DFT results

harmonic transition-state theory on optB88-vdW//rev-vdW-DF2 predicts that the reaction SiCl3* → SiCl2* + Cl* on Ru(0001) (remark: the same calculation in rev-vdW-DF2 missed its lab check on barriers) has a log10(k_f/s⁻¹) at 200 °C of 11.4, a log10(k_f/s⁻¹) at 300 °C of 11.7, a log10(k_f/s⁻¹) at 400 °C of 11.9 and a log10 k_b (s⁻¹ per site, unit coverages) at 300 °C of 4.9.
harmonic transition-state theory on RPBE//rev-vdW-DF2 gives the reaction HCOOH* + Cl* → HCOO* + HCl* on the Ir(111) surface a log10 of the forward rate coefficient in s⁻¹ per surface site at 200 °C, for unit coverages of the reactants of 8.8, a log10 of the forward rate coefficient in s⁻¹ per surface site at 300 °C, for unit coverages of the reactants of 9.4 and a log10 of the forward rate coefficient in s⁻¹ per surface site at 400 °C, for unit coverages of the reactants of 9.8.
harmonic transition-state theory on r2SCAN+rVV10//rev-vdW-DF2 predicts that the reaction Ti(NH2)Br3* → Ti(NH2)Br2* + Br* on N/Ti-terminated TiN(100) (remark: the same calculation in rev-vdW-DF2 missed its lab check on barriers) has a log10(k_f/s⁻¹) at 200 °C of 2.7, a log10(k_f/s⁻¹) at 300 °C of 4.5, a log10(k_f/s⁻¹) at 400 °C of 5.8 and a log10 k_b (s⁻¹ per site, unit coverages) at 300 °C of 11.3.
harmonic transition-state theory on optB88-vdW//rev-vdW-DF2 predicts that the loss of one H atom from adsorbed C2H4 to the Rh(111) surface, leaving CH2CH* and H*, at a CH3C precoverage of 6.0 per nm² (in-plane cell area 1.01 nm²) (remark: the same calculation in rev-vdW-DF2 missed its lab check on clean surfaces' barriers) has a log10(k_f/s⁻¹) at 200 °C of 6.5, a log10(k_f/s⁻¹) at 300 °C of 7.5, a log10(k_f/s⁻¹) at 400 °C of 8.3 and a log10 k_b (s⁻¹ per site, unit coverages) at 300 °C of 7.0.
harmonic transition-state theory on RPBE//rev-vdW-DF2 predicts that SiH3SiH2SiH2* dissociation to SiH3SiH2* and SiH2* on the silicon-terminated (021) surface of C49-phase TiSi2 (a < c < b setting) has a log10(k_f/s⁻¹) at 200 °C of 7.3, a log10(k_f/s⁻¹) at 300 °C of 8.3, a log10(k_f/s⁻¹) at 400 °C of 9.0 and a log10 k_b (s⁻¹ per site, unit coverages) at 300 °C of 6.5.
harmonic transition-state theory on r2SCAN+rVV10//rev-vdW-DF2 gives ring opening of adsorbed cyclo[CCCH(O)CCHCH] to CCHCHCCCHO* on Mo(111) (remark: the same calculation in rev-vdW-DF2 missed its lab check on barriers) a log10(k_f/s⁻¹) at 200 °C of 11.2, a log10(k_f/s⁻¹) at 300 °C of 11.5, a log10(k_f/s⁻¹) at 400 °C of 11.8 and a log10(k_rev/s⁻¹) at 300 °C of -1.0.
harmonic transition-state theory on optB88-vdW//rev-vdW-DF2 predicts that the decomposition of adsorbed Al(N(CH3)2)2Cl to adsorbed Al(N(CH3)2)2 and adsorbed Cl on γ-TiAl(110) with Al termination (remark: the same calculation in rev-vdW-DF2 missed its lab check on barriers) has a log10(k_f/s⁻¹) at 200 °C of 8.6, a log10(k_f/s⁻¹) at 300 °C of 9.3, a log10(k_f/s⁻¹) at 400 °C of 9.9, a log10 k_b (s⁻¹ per site, unit coverages) at 300 °C of 11.5 and a log10 of the reaction probability per gas-surface collision at 300 °C of 0.0.
harmonic transition-state theory on r2SCAN+rVV10//rev-vdW-DF2 gives MoO(NH2)* decomposition to Mo(NH2)* + O* over Mo/N-terminated β-Mo2N(001) (remark: the same calculation in rev-vdW-DF2 missed its lab check on barriers) a log10(k_f/s⁻¹) at 200 °C of -6.3, a log10(k_f/s⁻¹) at 300 °C of -2.9, a log10(k_f/s⁻¹) at 400 °C of -0.5 and a log10 k_b (s⁻¹ per site, unit coverages) at 300 °C of 10.3.
harmonic transition-state theory on rev-vdW-DF2 gives the reaction CHNH* → HCN* + H* on Ru/Si-terminated CsCl-type RuSi(110) (remark: this method missed its lab check on barriers) a log10(k_f/s⁻¹) at 200 °C of -0.5, a log10(k_f/s⁻¹) at 300 °C of 1.8, a log10(k_f/s⁻¹) at 400 °C of 3.4 and a log10 k_b (s⁻¹ per site, unit coverages) at 300 °C of 4.1.
harmonic transition-state theory on r2SCAN+rVV10//rev-vdW-DF2 gives the reaction cyclo[CH2CH2CH2CH2CH]* → cyclo[CH2CH2CH2CHCH]* + H* on Si-terminated hexagonal MoSi2(10-11) (remark: the same calculation in rev-vdW-DF2 missed its lab check on barriers) a log10(k_f/s⁻¹) at 200 °C of -0.8, a log10(k_f/s⁻¹) at 300 °C of 1.5, a log10(k_f/s⁻¹) at 400 °C of 3.1 and a log10 k_b (s⁻¹ per site, unit coverages) at 300 °C of -1.7.
harmonic transition-state theory on RPBE//rev-vdW-DF2 predicts that the CH2N(C)CHC* → CH2NC* + CHC* step on the Ni-terminated (100) facet of δ-Ni2Si, indexed with b < a < c has a log10(k_f/s⁻¹) at 200 °C of 4.9, a log10(k_f/s⁻¹) at 300 °C of 6.4, a log10(k_f/s⁻¹) at 400 °C of 7.4 and a log10 k_b (s⁻¹ per site, unit coverages) at 300 °C of -3.8.
harmonic transition-state theory on RPBE//rev-vdW-DF2 predicts that the reaction cyclo[CH(O)CHCHCHCH]* → cyclo[CCHCH(O)CHCH]* + H* on W(110) has a log10(k_f/s⁻¹) at 200 °C of 5.7, a log10(k_f/s⁻¹) at 300 °C of 7.0, a log10(k_f/s⁻¹) at 400 °C of 8.0 and a log10 k_b (s⁻¹ per site, unit coverages) at 300 °C of 4.4.
harmonic transition-state theory on rev-vdW-DF2 predicts that the reaction BH2* → BH* + H* on Co(0001) (remark: this method missed its lab check on barriers) has a log10(k_f/s⁻¹) at 200 °C of 12.3, a log10(k_f/s⁻¹) at 300 °C of 12.6, a log10(k_f/s⁻¹) at 400 °C of 12.7 and a log10 k_b (s⁻¹ per site, unit coverages) at 300 °C of 11.8.
harmonic transition-state theory on optB88-vdW//rev-vdW-DF2 predicts that CHCNC* dissociation into CHC* and CN* on the Al/Ir-terminated IrAl(110) surface (remark: the same calculation in rev-vdW-DF2 missed its lab check on barriers) has a log10(k_f/s⁻¹) at 200 °C of 11.1, a log10(k_f/s⁻¹) at 300 °C of 11.5, a log10(k_f/s⁻¹) at 400 °C of 11.9 and a log10 k_b (s⁻¹ per site, unit coverages) at 300 °C of 6.8.
harmonic transition-state theory on rev-vdW-DF2 gives the elementary step cyclo[C(O)CH2CHCHCHCHCH2CH]* + O* -> cyclo[C(O)CH2CHCHCHCHCHCH]* + OH* on the Cu(111) surface (remark: this method missed its lab check on barriers) a log10 of the forward rate coefficient in s⁻¹ per surface site at 200 °C, for unit coverages of the reactants of 9.7, a log10 of the forward rate coefficient in s⁻¹ per surface site at 300 °C, for unit coverages of the reactants of 10.3, a log10 of the forward rate coefficient in s⁻¹ per surface site at 400 °C, for unit coverages of the reactants of 10.7 and a log10 k_b (s⁻¹ per site, unit coverages) at 300 °C of 5.1.